Simulation summary

Mn2PrGe2 (I4/mmm) / r²SCAN / Pr 5d electron count per atom (filled states): 2.3 / Pr 5d-band center vs. E_F (occupied states): -2.59 eV / Mn 3d electron count per atom (filled states): 5.6 / Mn 3d-band center vs. E_F (occupied states): -3.17 eV / Ge 4s electron count per atom (filled states): 1.4 / Ge 4s-band center vs. E_F (occupied states): -9.12 eV
La2GaTe (P4/mmm) / r²SCAN+rVV10 / Ga 4p electron count per atom (filled states): 2.1 / Ga 4p-band center vs. E_F (occupied states): -0.66 eV / Te 5s electron count per atom (filled states): 1.5 / Te 5s-band center vs. E_F (occupied states): -11.59 eV / Te 5p electron count per atom (filled states): 4.3 / Te 5p-band center vs. E_F (occupied states): -3.36 eV
CdPb5Br12 (C2/m) / r²SCAN+rVV10 / Pb 6s electron count per atom (filled states): 2.0 / occupied Pb 6s band center relative to the valence band maximum: -6.34 eV / Pb 6p electron count per atom (filled states): 1.4 / Cd 4d electron count per atom (filled states): 10 / occupied Cd 4d band center relative to the valence band maximum: -7.34 eV / Br 4p electron count per atom (filled states): 5.4
C10H17Br2N3 (P2_1) / r²SCAN+rVV10 / C 2p electron count per atom (filled states): 2.8 / occupied C 2p band center relative to the valence band maximum: -5.33 eV / H 1s electron count per atom (filled states): 0.6 / occupied H 1s band center relative to the valence band maximum: -5.99 eV / N 2p electron count per atom (filled states): 3.6 / occupied N 2p band center relative to the valence band maximum: -6.56 eV